Within r2SCAN, neutral hydrogen at an interstitial site (H_i) in CaSc2Zr3N6 (P-1, triclinic) (36-atom cell) is found to have a largest displacement magnitude among host-lattice atoms of 0.170 angstrom.
Within HSEsol, a (001) thin film of CrAl2 (about 12 Å thick, with Mg for the outermost Al) is found to have a magnetic moment of 1.13 μB per atom.
Within WC, a (100) thin film of Ta4Cr (about 7 Å thick ({210} on the underlying cubic axes), with Hf for the outermost Ta) is found to have an average DOS within approximately ±0.2 eV of the Fermi level of 1.305 states/eV per atom.
Within HSE06, Hf2FeSi2 (C2/m, monoclinic) is found to have an average DOS within approximately ±0.4 eV of the Fermi level of 0.317 states/eV per atom.
Within PBEsol, the (100) surface of NpCuPO (P4/nmm) (3.7 Å film) is found to have an average nearest-neighbor distance of 2.214 angstrom, a z_max − z_min of the slab's atomic positions of 2.251 angstrom and a min. internuclear distance of 2.183 angstrom.
Within HSE06, HfVAu4(110) surface (P4/mmm, tetragonal) (7.4 Å film) is found to have an average DOS within approximately ±0.2 eV of the Fermi level of 0.362 states/eV per atom, a DOS spin polarization near EF of -20.75 % and a largest local magnetic moment (spin contribution) of 2.518 μB.
Within MACE-MPA-0 (machine-learned potential), Nb2Co3Sn (P63/mmc) is found to have a bulk modulus B0 of 201 GPa.
FeCr2S4(001) surface (C2/m, monoclinic) (10.2 Å film) was studied in HSEsol, where its calculated band gap Eg equals 0.00 eV.